Computed values

| crystal | symmetry | functional | result |
|---|---|---|---|
| HfP3Y2 | I4/mmm | DFT-r2SCAN | mean Y Bader volume 14.4 Å3; mean Hf Bader volume 14.4 Å3; mean P Bader volume 27.5 Å3 |
| As3C3Nb2Zr4 | C2/c | DFT-r2SCAN | mean Zr Bader volume 12.7 Å3; mean Nb Bader volume 13.3 Å3; mean C Bader volume 14.3 Å3; mean As Bader volume 22.7 Å3 |
| (C6H10N2)Br2 | P-1 | r²SCAN+rVV10 | mean C Bader volume 10.6 Å3; mean H Bader volume 4.1 Å3; mean N Bader volume 12.8 Å3; mean Br Bader volume 39.1 Å3 |
| BiCrO4 | P2/c | r²SCAN+U+rVV10 | mean Bi Bader volume 16.9 Å3; mean Cr Bader volume 7.9 Å3; mean O Bader volume 15.4 Å3 |
| Pd5Pt3 | R-3m | DFT-r2SCAN | mean Pd Bader volume 14.3 Å3; mean Pt Bader volume 16.3 Å3 |
| La2PtAg | P4/mmm | DFT-r2SCAN | mean La Bader volume 22.7 Å3; mean Pt Bader volume 29.4 Å3; mean Ag Bader volume 29.4 Å3 |
| O6OsRhYb2 | C2/m | DFT-r2SCAN | mean Yb Bader volume 13.2 Å3; mean Rh Bader volume 12.2 Å3; mean Os Bader volume 11.6 Å3; mean O Bader volume 11.1 Å3 |
| elpasolite CeCs2F6Na | - | r²SCAN+U | mean Cs Bader volume 34.1 Å3; mean Na Bader volume 8.1 Å3; mean Ce Bader volume 17.5 Å3; mean F Bader volume 16.9 Å3 |
| MgPd4Y | F-43m | DFT-r2SCAN | mean Y Bader volume 15.4 Å3; mean Mg Bader volume 7.3 Å3; mean Pd Bader volume 20.9 Å3 |
| Ba3CaS4 | Cmmm | r²SCAN+rVV10 | mean Ba Bader volume 26.9 Å3; mean Ca Bader volume 15.0 Å3; mean S Bader volume 36.5 Å3 |
| BaMg2Sn2O7 | I4/mmm | DFT-r2SCAN | mean Ba Bader volume 22.1 Å3; mean Mg Bader volume 4.6 Å3; mean Sn Bader volume 9.5 Å3; mean O Bader volume 13.9 Å3 |
| B2Ir5MgY2 | P4/mbm | DFT-r2SCAN | mean Y Bader volume 12.5 Å3; mean Mg Bader volume 5.1 Å3; mean Ir Bader volume 20.5 Å3; mean B Bader volume 6.8 Å3 |